crystal  space group  system  theory  remark  surface energy γ [J/m2]
YGaGe(11-20)  P3m1  6.2 Å slab  DFT-r2SCAN  doubtful: the cells may differ in a second way, such as a distortion that only some of them made, so their differences needn't come from the stated change  1.01
MgZnS2  Pmc21  (010) surface, 20.3 Å film  DFT-HSE06  -  0.58